At the r2SCAN+rVV10 level, wurtzite ZnO with Ca on 8.33% of the cation sites ((0001) film at -2% biaxial strain, one quasi-random Zn44Ca4O48 cell, single domain) (remark: not checked against measurements) shows an e33 of 1.17 C/m2, an e31 of -0.77 C/m2, an e15 of -0.60 C/m2 and an e31,eff of a substrate-clamped thin film of -1.39 C/m2.

According to rev-vdW-DF2, H₂Se on O-precovered Ru(0001) (quarter monolayer, hcp hollows, 2×2 periodicity) (coverage 0.99 per nm², intact) (remark: at best metastable, as a reacted form is lower in r2SCAN+rVV10) has a length of the shortest adsorbate-to-surface Se-Ru bond of 2.53 Å.

According to r2SCAN ΔSCF, a germanium-site vacancy in α-quartz GeO₂ [P3₁21, No. 152] (charge 0, atom: O with 2 O at 1.42 to 1.48 Å, part of the defect) (remark: such values missed their lab check) has a ΔBE(O 1s) vs. defect-free bulk of 3.24 eV, an initial-state contribution to the O 1s core-level shift relative to the perfect crystal of 3.15 eV and a screening contribution to the O 1s binding-energy shift with respect to the pristine crystal of 0.09 eV.

According to r2SCAN+rVV10, a wurtzite Al₀.₇₅Sc₀.₂₅N(0001) film sandwiched between two Ni(111) electrodes under short-circuit boundary conditions (8 cation planes thick, ordered alloy with zigzag chains of the rarer cation, fcc Ni strained to fit the film, abrupt single-domain model, at the interface that the polarization points toward) (remark: not checked against measurements) has an interfacial Sc–Ni contact density (Sc in the film, Ni in the electrode) of 19.5 per nm², a smallest interatomic separation between film-side Sc and electrode-side Ni of 2.44 Å, a mean separation of film Sc and electrode Ni atoms in contact across the interface of 3.15 Å, an interfacial Al–Ni contact density (Al in the film, Ni in the electrode) of 22.3 per nm², a smallest interatomic separation between film-side Al and electrode-side Ni of 2.46 Å and a mean separation of film Al and electrode Ni atoms in contact across the interface of 2.65 Å.

At the transition-state theory on optB88-vdW//r2SCAN+rVV10 level, MoO2Br2 adsorbed on a-SiO₂ slab with 4.1 surface OH per nm² (1.45 nm² cell) (remark: not checked against measurements; one patch of a glass that a learned potential made; the slab has a lower form) shows an activation energy for molecular desorption from the Arrhenius equation at 250 °C of 0.96 eV, a decadic logarithm of the molecular desorption rate constant in s⁻¹ at 150 °C of 6.4, a decadic logarithm of the molecular desorption rate constant in s⁻¹ at 250 °C of 8.6, a decadic logarithm of the molecular desorption rate constant in s⁻¹ at 350 °C of 10.0 and a decadic logarithm of the molecular desorption rate constant in s⁻¹ at 450 °C of 11.1.

At the DFT-LDA level, Hf₀.₅Zr₀.₅O₂:Ge (Pca2₁, Ge on 6.25% of cation sites) ((001) film at +1% biaxial strain, one quasi-random Hf15Zr15Ge2O64 cell) (remark: not checked against measurements) shows an average clamped static dielectric constant of 24.9, an εzz^S (static, z along the film normal) of 26.3, a mean optical dielectric constant of 5.28, a κ along the long axis a (static, fixed strain) of 20.1, a static dielectric constant along b at fixed strain of 28.2 and a clamped static relative permittivity along the polar axis c of 26.3.

According to r2SCAN+rVV10, a single Ga atom on free-standing graphene with a 3-atom vacancy cluster (trivacancy) (where it lands) has a Bader charge of Ga of 0.59 e, a Hirshfeld atomic spin moment, Ga of 0.00 μB, a net spin magnetization of 0 μB and a distance of closest approach between Ga and C atoms of 2.07 Å.

According to HISS, a zirconium-site vacancy in monoclinic ordered Hf₀.₅Zr₀.₅O₂ [Pc, No. 7] (net spin 0 μB at charge -2 and 1 μB at charge -3, in a metastable form at charge -3) (remark: one charge is never the lowest (negative U); this method missed its lab check) has a triple acceptor level (-2/-3) above Ev of 2.66 eV and a triple acceptor level (-2/-3) below Ec of 3.83 eV.

According to r2SCAN+rVV10//rev-vdW-DF2, adsorbed CH on the Al/Sc-terminated (111) surface of Al₃Sc (1.16 nm² cell) (remark: not checked against measurements; the surface itself rearranges; lies above a mixture of thinner and denser layers in rev-vdW-DF2; may be too high, as it was run without spin) has an adsorbate formation energy averaged over the layer, 6.9 nm⁻², with chemical potentials set by CH₄(g) and H₂(g) of 1.28 eV.

At the PBE0-D3(BJ) level, the gas-phase reaction Hf(NMe2)3(NEtMe) → Hf(NMe2)3 + NEtMe (remark: not checked against measurements) shows an enthalpy of bond dissociation at 298 K of 375.3 kJ mol⁻¹ and a reaction entropy change at 298 K, 1 bar of 195 J/(mol K).

According to r2SCAN+rVV10, the reaction Si2H6(g) + H* → SiH3* + SiH4(g) (exchange with a surface group; the molecule's Si atom gives one of its own H atoms to the leaving group, and takes the surface's) at a surface Si atom on H-covered Si(001)-2×1 (2.36 nm² cell) has a ΔZPE‡ (transition state minus adsorbed state) of -0.05 eV, a zero-point vibrational energy (ZPVE) correction to the TS energy, relative to the separated reactants of -0.01 eV, a ZPE(adsorbed state before reaction) − ZPE(separated reactants) of 0.04 eV and a ZPE contribution to the overall reaction energy, with reactants and products both at infinite separation of -0.01 eV.

At the r2SCAN+rVV10 level, pseudomorphic Cu on Pt(110) (1 monolayer) (remark: the slab's magnetism may be an artefact) shows a work function of 4.77 eV, a shortest interfacial bond length to substrate Pt of 2.51 Å, a net atomic charge from Bader analysis, per first-layer atom of 0.33 e, a size of the outermost atomic layer's Hirshfeld spin moment, per atom of 0.00 μB and a first moment of the top layer's d-projected DOS relative to EF of -1.96 eV.

At the HSE06 on r2SCAN geometries level, SiC [F-43m] (in shear on (111) along [11-2], other stresses relaxed) (remark: on a coarse k-mesh that may miss the band edges) shows a band gap at the r2SCAN maximum stress of 0.00 eV.

According to ωB97X-D3(BJ), the gas-phase reaction MoO2Br2 + SiH(NH2)3 → MoH(O)2Br + SiBr(NH2)3 (second reactant: a molecular model of a hydride on nitride; surface modeled: silicon nitride) has a length of the newly formed Mo–H bond in the first product of 1.70 Å, a Mayer bond order of the new Mo-H bond in the first product of 0.93, a Mo Hirshfeld charge (first product) of 0.83 e, a newly formed Si–Br bond distance in product 2 of 2.24 Å, a Mayer's bond order for the new silicon-bromine bond in the second-listed product of 1.05 and a q_Hirshfeld(Si) in product 2 of 0.43 e.

At the LAK on r2SCAN geometries level, a Ga atom (neighbours O at 1.88, 1.93, 1.93 and 2.07 Å; nearest metal Zn at 2.81 Å; 1.76 Å from the defect) at an O vacancy (charge +1; the missing O was bonded to 2 Ga and 1 Zn; nearest metals Ga at 1.5 Å, Ga at 1.8 Å, Zn at 2.0 Å, In at 3.2 Å and Zn at 3.2 Å) in amorphous In-Ga-Zn-O (In:Ga:Zn = 1:1:2) (remark: not checked against measurements; a learned potential made the glass; the structure isn't a minimum in HSE06; the isotropic part lacks core polarization; this form is never the stable one in HSE06) shows a ⁶⁹Ga isotropic hyperfine coupling constant of 345 MHz, a gallium-69 principal hyperfine value of least magnitude of 306 MHz, a ⁶⁹Ga HFC tensor principal value of intermediate magnitude of 307 MHz and a principal ⁶⁹Ga hyperfine coupling constant of largest magnitude of 423 MHz.

According to hybrid DFT (HSE06), substitutional chlorine in cubic diamond (C) (charge +2, spin 1/2, about C3v symmetry, nucleus: C with 4 C at 1.52 to 1.54 Å, 3.67 Å from the atom with the most spin, mean of 3 alike) has a ¹³C Fermi contact term a of 10.9 MHz, a dipolar ¹³C hyperfine coupling constant T (A∥ = a_iso + 2T) of 1.34 MHz, a net unpaired spin inside the atomic Voronoi polyhedron of 0.010 electrons, a s contribution to the site's PAW-sphere spin magnetisation of 0.002 electrons and an integrated p spin density inside the atomic PAW sphere of 0.005 electrons.

At the binary-encounter-Bethe (BEB) theory on Hartree-Fock orbitals with an ωB97M-V threshold level, gaseous SiH2F2 (name: difluorosilane) (remark: not checked against measurements) shows a Maxwellian electron-impact ionization rate coefficient at Te = 2 eV of 2.5e-17 m³/s, a Maxwellian electron-impact ionization rate coefficient at Te = 3 eV of 3.2e-16 m³/s, a Maxwellian electron-impact ionization rate coefficient at Te = 5 eV of 3.2e-15 m³/s and a Maxwellian electron-impact ionization rate coefficient at Te = 10 eV of 2.3e-14 m³/s.

At the HISS level, mercury incorporated on the silicon sublattice in β-Si₃N₄ (net spin 1 μB at charge -1 and 0 μB at charge -2) (remark: from an extrapolated curve; such barriers missed their lab check, and real ones can be far lower) shows a classical activation energy for hole capture at charge -2, from the CC diagram of 0.92 eV.

According to r2SCAN+rVV10, an orthorhombic (Pca2_1) HfO₂(001) ferroelectric capacitor with Nb-terminated NbN(111) electrodes at zero bias (8 cation planes thick, rock-salt NbN strained to fit the film, abrupt single-domain model, polarization counted from cubic fluorite, at the interface that the polarization points toward) (remark: not checked against measurements) has an interfacial O–Nb contact density (O in the film, Nb in the electrode) of 10.2 per nm², a smallest interatomic separation between film-side O and electrode-side Nb of 2.09 Å, a mean separation of film O and electrode Nb atoms in contact across the interface of 2.19 Å, an interfacial Hf–Nb contact density (Hf in the film, Nb in the electrode) of 29.3 per nm², a smallest interatomic separation between film-side Hf and electrode-side Nb of 2.90 Å and a mean separation of film Hf and electrode Nb atoms in contact across the interface of 3.33 Å.

According to HSE06-D3(BJ)//r2SCAN+rVV10, an inhibitor layer of aniline (bound by aniline → aniline*) on a-Al₂O₃ with 7.2 F/nm² (1.11 nm² cell) (remark: r2SCAN+rVV10 missed its lab check on layers' densities and losses; one more molecule would fit; one patch of a glass that a learned potential made; the slab has a lower form) has a maximum coverage before sites run out or added molecules gain over 0.5 eV less than the first of 0.9 molecules per nm².

At the ωB97M-V//ωB97X-D3(BJ) level, the vapor-phase ligand metathesis of SiHCl₃ with SiH₃N(CH₃)₂ giving SiCl₃N(CH₃)₂ and SiH₄ (remark: not checked against measurements) shows a heat of reaction ΔH at 298 K of -33.1 kJ mol⁻¹, a ΔrG(100 °C, 1 bar) of -24.4 kJ mol⁻¹, a ΔrG(200 °C, 1 bar) of -21.7 kJ mol⁻¹, a ΔrG(300 °C, 1 bar) of -18.9 kJ mol⁻¹ and a ΔrG(400 °C, 1 bar) of -16.0 kJ mol⁻¹.

At the r2SCAN+rVV10 level, a Ge atom (bonded to 2 Cl) of gaseous germanium dichloride (GeCl2) (isolated molecule) shows a Ge–Cl bond length of 2.18 Å.

According to RPBE//rev-vdW-DF2, the elementary step cyclo[CCCH₂CH₂CCH(O)CH₂CH₂]* + O* -> cyclo[CCCH₂CH₂CH(O)CCHCH₂]* + OH* on the Ir(211) surface (remark: not checked against measurements) has a ΔEr (each adsorbed species calculated separately) of -0.28 eV.

According to r2SCAN with a full core hole, an O atom (neighbours Ga at 1.85 Å (which has 4 O), Zn at 1.94 Å (4 O), In at 2.06 Å (5 O)) in amorphous In-Ga-Zn oxide (In:Ga:Zn = 3:1:2) (defect-free, quenched sample 3, 1 eV broadening, energy scale calibrated to ZnO's measured peak) (remark: not checked against measurements; a learned potential made the glass) has a σ_peak (O K-edge absorption, 1st of 3 peaks) of 1.00 Mb, a maximum cross-section σ_max of O K-edge absorption peak 2 of 3 of 1.06 Mb and an oxygen K-edge X-ray absorption cross section at peak 3 of 3 of 0.39 Mb.